At the r2SCAN meta-GGA level, Au on Ga's site in zinc-blende GaP (F-43m) (net spin 2 μB at charge 0 and 1 μB at charge -1) (remark: the spin is unsure; such values missed their lab check) shows a free-to-bound emission linewidth at 0 K (electron capture in charge state 0) of 0.12 eV and an emission linewidth at 0 K for hole capture by the -1 charge state of 0.11 eV. At the r²SCAN+rVV10 level, a free-standing (001) film of 6 cation layers cut from polar orthorhombic (Pca21) HfO2 (polar axis c, 1×2 cell, with 2 × (OH⁻ added on the positive face and H⁺ added on the negative face), doped with 1 Ce for Hf per 52 Å² cell, dopants in the outermost cation layer at the polarization's negative face) (remark: not checked against measurements; sensitive to the arrangement of H) shows a change in vacuum-level offset upon doping (positive-polarization face minus negative-polarization face) of -0.54 eV. According to HSE06 on r²SCAN geometries, an O atom (bonded to 2 In and 1 Ga; 3.28 Å from the defect) at interstitial H (charge +1; as a hydroxyl; nearest metals Ga at 2.5 Å, Zn at 2.5 Å, Zn at 2.5 Å, Zn at 2.6 Å and Ga at 3.0 Å) in amorphous InGaZnO4 (a-InGaZnO4) (remark: such values missed their lab check; a learned potential made the glass) has a ¹⁷O quadrupolar coupling constant C_Q of 5.28 MHz. At the LAK on r²SCAN geometries level, an In atom (neighbours O at 2.10, 2.11, 2.19, 2.21, 2.22 and 2.33 Å; nearest metal In at 3.00 Å; 3.0 Å from the defect) at interstitial H (charge 0; as H on metal; nearest metals Zn at 1.7 Å, Zn at 2.0 Å, In at 2.9 Å, In at 3.0 Å and In at 3.2 Å) in amorphous multicomponent oxide with In, Ga and Zn cations in a mole ratio of 3:1:1 (remark: a learned potential made the glass; the structure isn't a minimum in HSE06; this form is never the stable one in HSE06) shows an atomic s spin population ρs in the PAW sphere of -0.002 electrons, a p-orbital spin population in the atom's PAW sphere of -0.003 electrons and a d spin density integrated over the atom's PAW sphere of 0.000 electrons. At the r2SCAN meta-GGA level, C at the asymmetric 52.2° grain boundary (3 -4 0)/(2 -11 10) (Σ75) in fcc Ir (lowest arrangement found, 5.41 solute atoms per nm²) (remark: the solute changed the boundary's structure) shows a minimum C-Ir distance of 1.93 Å, an avg. Bader charge (C solutes) of -0.52 e and an average volume of the Voronoi polyhedra around the C solute atoms of 11.1 Å^3. At the RPBE//rev-vdW-DF2 level, HN(CH3)2 adsorbed on W(110) (remark: the same calculation in rev-vdW-DF2 missed its lab check) shows a chemisorption or physisorption energy (negative if bound) of -0.56 eV and a reaction energy to form it from the gases CH4, NH3 and H2 of 1.63 eV. According to r²SCAN+rVV10, polar orthorhombic (Pca21) ZrO2 with La on 12.5% of the cation sites and compensating vacancies on 3.12% of the O sites, with the dopants filling adjacent cation planes in turn, normal to the polar phase's b axis (stress-free, Zr28La4O62 cell, single domain, axis 1 the long one and 3 along the polarization as counted from fluorite) (remark: not checked against measurements; linear only in small strains) has a piezoelectric stress constant e31 of -0.02 C m⁻², a piezoelectric stress constant e32 of -1.87 C m⁻², a piezoelectric stress constant e15 of -0.44 C m⁻² and a piezoelectric stress constant e24 of 0.54 C m⁻². According to r²SCAN-D4/SMD//B3LYP-D4, the aqueous cleavage of the Si-H bond of Si(OSiH3)(SiH3)(OH)-H (a cluster model of silicon with oxygen) by water (3 further explicit waters, in pure water, associative path) (remark: this method missed its lab check; the change with temperature is unreliable) has a per-bond log10 TST rate (rate in s⁻¹) in water alone at T = 80 °C of 0.8 and a per-bond log10 TST rate (rate in s⁻¹) in water alone at T = 160 °C of 1.3. At the r²SCAN+rVV10 level, the etch step (*Ge)2SiCl2 + Cl2(g) → (*Ge)SiCl3 + *GeCl (Cl2 breaking the Si-Ge back bond; once the site has reacted with 1 Cl2; Ge in place of two of the site's Si neighbours) on dimer-reconstructed Si(100)-(2×1) surface with each dimer atom capped by one Cl (1.18 nm² cell) (remark: includes the strain of a crowded layer) shows a r(Si-Cl) at the TS, bond formed of 4.57 Å, a r(Ge-Cl) at the TS, bond formed of 3.11 Å, a Cl-Cl distance at the transition state, a bond that the reaction breaks of 2.03 Å, an interatomic Si-Ge distance in the activated complex (bond cleaved by the reaction) of 2.58 Å and a lower bound on the imaginary frequency of the transition state of 38 cm-1. At the ωB97M-V/C-PCM//B3LYP-D4 level, the aqueous cleavage of the Si-N bond of SiH(NH2)2-NHSiH3 (a cluster model of hydrogen-rich nitride or polysilazane) by water (helped by H3PO4) (3 further explicit waters, etchant at 1 mol/L, an alternative to the lowest path found, associative path) (remark: this method missed its lab check; rough, as a constrained structure stands in for a saddle; ωB97M-V's Si-N barriers are far below those from measured etch rates) shows a Gibbs energy of activation at 25 °C taken as the largest increase from the reactants or any preceding minimum of 56.9 kJ/mol. According to transition-state theory on rev-vdW-DF2//r²SCAN+rVV10, the reaction MeSO3H → O3SMe* + H* (by O-H scission, opening one of the surface's Si-O bonds; MeSO3H = methanesulfonic acid) on a-SiO2 (4.1 OH/nm²) (1.45 nm² cell, gas at 10 Pa) (remark: this method missed its lab check on sticking probabilities; a lower path may exist; one patch of a glass that a learned potential made; the slab has a lower form; with estimated vibrations) has a log10 of the forward rate constant from the adsorbed state (s⁻¹) at 250 °C of -0.4. At the RPBE level, Ag on Ti's site in rock-salt TiN (Fm-3m) (remark: not checked against measurements) shows a relaxation volume of 6.7 Å^3, a dE_f/dε for biaxial strain in the (001) plane, tension positive of -169 meV/% and a strain derivative of the defect formation energy under uniaxial tension along [100] of -69 meV/%. According to scalar-relativistic CCSD(T), an isolated pair of neutral P and Tc atoms (lowest electronic state found, head-on collision, by centre-of-mass energy) (remark: not checked against measurements) has a r_min at 1000 eV of 0.532 Å and a r_min at 3000 eV of 0.3615 Å. At the transition-state theory on optB88-vdW//r²SCAN+rVV10 level, MoCl5 adsorbed on a full inhibitor layer of 1,2-ethanedithiol (bound by ethanedithiol + NH2* → C2H5S2* + NH3; 3.4 per nm²), less one molecule per cell, on amorphous Si3N4 with 4.3 NH2 and 4.3 NH per nm² (1.16 nm² cell, gas at 10 Pa) (remark: not checked against measurements; one patch of a glass that a learned potential made; the reference layer relaxed to a lower form; the slab has a lower form; with estimated vibrations) shows a log10(equilibrium coverage) of the molecularly adsorbed species at 400 °C, as a fraction of sites and with reactions neglected of -3.3. At the RPBE//r²SCAN+rVV10 level, the reaction Ti(NMe2)4 → Ti(NMe2)3* + NMe2* (Ti(NMe2)4 = tetrakis(dimethylamido)titanium) on bare Ru(0001) slab (1.01 nm² cell) (remark: r2SCAN+rVV10 missed its lab check on barriers; crowded by its periodic images) shows an Ea from the adsorbed state of 0.70 eV. At the rev-vdW-DF2 on r²SCAN+rVV10 geometries level, the reaction Si-O + H2O → Si-OH + H-O of one molecule with one Si-O bond in PSG with a 1:8 P:Si atomic ratio (modeled as Si32P4O74) (at one 1.65 Å bond picked for a low product, with the attacked Si bonded to 4 O, and the leaving O to 1 P and 1 Si at an angle of 130° to the bond) (remark: the same calculation in r2SCAN+rVV10 missed its lab check on reaction energies; the glass is a bond-switching model) shows an E(product) − E(empty glass) − E(free molecule) of -0.67 eV.